{"compound": "MgCdO2", "space_group": "R-3m, rhombohedral", "system": "temperature: 300 K", "method": "r²SCAN", "median mean free path (MFP) of heat-conducting phonons [nm]": 20, "median group velocity of heat-carrying phonons [km/s]": 3.1, "τ_median of heat-conducting phonons [ps]": 6.4}
{"compound": "AlTaS4", "space_group": "P2/m", "system": "electrons", "method": "HSE06+SOC", "absolute Seebeck coefficient S(T = 300 K) at doping level N = 1e+18 cm⁻³ [μV/K]": -478, "absolute Seebeck coefficient S(T = 300 K) at doping level N = 1e+19 cm⁻³ [μV/K]": -290, "absolute Seebeck coefficient S(T = 300 K) at doping level N = 1e+20 cm⁻³ [μV/K]": -124, "absolute Seebeck coefficient S(T = 300 K) at doping level N = 1e+21 cm⁻³ [μV/K]": -27}
{"compound": "cubic CeO2", "method": "r²SCAN", "mean Ce on-site force constant [N/m]": 252, "mean O on-site force constant [N/m]": 139}
{"compound": "CuNb(PO4)2", "space_group": "P21/m, monoclinic", "method": "r²SCAN", "mean Cu on-site force constant [N/m]": 124, "mean Nb on-site force constant [N/m]": 528, "mean P on-site force constant [N/m]": 945, "mean O on-site force constant [N/m]": 341}
{"compound": "LiO3", "space_group": "Imm2", "method": "r2SCAN and HSE06", "highest polar LO phonon frequency [cm-1]": 1116}
{"compound": "half-Heusler LuNiBi", "system": "hole carriers", "method": "r2SCAN+SOC", "remark": "The undoped crystal's own electrons and holes change the coefficient by 10 μV/K or more up to 10¹⁹ per cm³ at 300 K, up to 10²⁰ at 600 K and up to 10²⁰ at 900 K, and the second set's often at heavier doping and lower temperature too. Those values, of which some even have their sign reversed, hang on the gap, and on giving electrons and holes the same relaxation time. HSE06 gives these bands a gap of 0.09 eV", "(S²σ/τ)_max at T = 300 K [×10¹⁰ W/(m K² s)]": 5.7, "(S²σ/τ)_max at T = 600 K [×10¹⁰ W/(m K² s)]": 16, "(S²σ/τ)_max at T = 900 K [×10¹⁰ W/(m K² s)]": 27}
{"compound": "CaMg(TeO3)2", "space_group": "C2/c, monoclinic", "method": "r²SCAN", "vib. free energy (50 K) [meV atom⁻¹]": 62, "vib. free energy (100 K) [meV atom⁻¹]": 59, "vib. free energy (200 K) [meV atom⁻¹]": 46, "vib. free energy (298 K) [meV atom⁻¹]": 25, "vib. free energy (600 K) [meV atom⁻¹]": -75, "vib. free energy (1000 K) [meV atom⁻¹]": -263}
{"compound": "Tl2O", "space_group": "R-3m, rhombohedral", "method": "r2SCAN+rVV10", "highest phonon frequency ω_max [cm-1]": 410, "phonon band centre [cm-1]": 117, "ΘD from the first moment of the phonon DOS [K]": 224, "maximum phonon gap [cm-1]": 37, "E_ZPE [meV atom⁻¹]": 21.7, "specific heat at constant volume at 298 K [kJ/(kg K)]": 0.170}
{"compound": "CdGaPS", "space_group": "R3m, rhombohedral", "system": "temperature: 600 K", "method": "r²SCAN", "lattice thermal conductivity along the a axis within a single 100 nm grain [W/(m·K)]": 5.2, "phonon thermal conductivity in the b direction inside one 100 nm grain [W/(m·K)]": 5.2, "intragranular κ_lat along the c axis (grain size 100 nm) [W/(m·K)]": 3.2}
{"compound": "ottemannite Sn2S3", "system": "hole carriers", "method": "HSE06+SOC", "absolute Seebeck coefficient S(T = 600 K) at doping level N = 1e+18 cm⁻³ [μV/K]": 621, "absolute Seebeck coefficient S(T = 600 K) at doping level N = 1e+19 cm⁻³ [μV/K]": 423, "absolute Seebeck coefficient S(T = 600 K) at doping level N = 1e+20 cm⁻³ [μV/K]": 228, "absolute Seebeck coefficient S(T = 600 K) at doping level N = 1e+21 cm⁻³ [μV/K]": 58}
{"compound": "CaSF", "space_group": "Cmce, orthorhombic", "system": "temperature: 600 K", "method": "r²SCAN", "force from third-order IFCs as % of that from second-order IFCs at classical thermal displacements": 28, "percentage contribution of four-phonon processes to the scattering of heat-carrying phonons": 17, "coherences' conductivity κC as a percentage of total lattice thermal conductivity": 27}
{"compound": "Ag4HgGe2S7", "space_group": "Cc, monoclinic", "system": "conduction electrons", "method": "HSE06+SOC", "(S²σ/τ)_max at T = 300 K [×10¹⁰ W/(m K² s)]": 1.8, "(S²σ/τ)_max at T = 600 K [×10¹⁰ W/(m K² s)]": 4.7, "(S²σ/τ)_max at T = 900 K [×10¹⁰ W/(m K² s)]": 8.2}
{"compound": "stannite Cu2ZnSiTe4", "space_group": "I-42m", "method": "r²SCAN", "thermal-expansion term (dE_g/dT)_TE at 300 K [meV/K]": -0.06, "lattice expansion contribution to the zero-point renormalization of the band gap [meV]": -9, "thermal expansion contribution to the band gap renormalization at 300 K (including zero-point expansion) [meV]": -21}
{"compound": "Ag2ZnSiTe4", "space_group": "I-42m, tetragonal", "system": "hole carriers", "method": "HSE06+SOC", "absolute Seebeck coefficient S(T = 300 K) at doping level N = 1e+18 cm⁻³ [μV/K]": 333, "absolute Seebeck coefficient S(T = 300 K) at doping level N = 1e+19 cm⁻³ [μV/K]": 169, "absolute Seebeck coefficient S(T = 300 K) at doping level N = 1e+20 cm⁻³ [μV/K]": 96, "absolute Seebeck coefficient S(T = 300 K) at doping level N = 1e+21 cm⁻³ [μV/K]": 47}
{"compound": "La5AsTe4", "space_group": "I4/mmm, tetragonal", "method": "r²SCAN", "Drude plasma energy [eV]": 3.9, "vF,rms [×10⁶ m/s]": 0.58, "electron–phonon coupling-weighted log-average phonon energy ħω_log [meV]": 9.8, "coupling-weighted RMS phonon energy [meV]": 11, "λ⟨ω²⟩ [meV²]": 47, "phonon energy ħω where cumulative λ(ω) reaches λ/2 [meV]": 9.9}
{"compound": "SrAu2Ga2", "space_group": "P4/nmm, tetragonal", "method": "r²SCAN", "Drude plasma energy [eV]": 5.2, "vF,rms [×10⁶ m/s]": 0.75, "electron–phonon coupling-weighted log-average phonon energy ħω_log [meV]": 6.6, "coupling-weighted RMS phonon energy [meV]": 10, "λ⟨ω²⟩ [meV²]": 70, "phonon energy ħω where cumulative λ(ω) reaches λ/2 [meV]": 5.9}